First-principles data

According to BEEF-vdW, BaPtAl2 [R3m] has a V/N of 26 Å³ per atom. At the r2SCAN+D3(BJ)-ATM level, AlGaSe5 [#82] (at 2 GPa) shows a low-frequency dielectric constant of 21. At the r2SCAN level, BeHg3Te4 [I-42m] shows a bulk elastic modulus of 44 GPa. According to HSE06, Sc3Co6ZnIn2 [C2/m] has a formation energy from the elements of 0.0 eV/atom.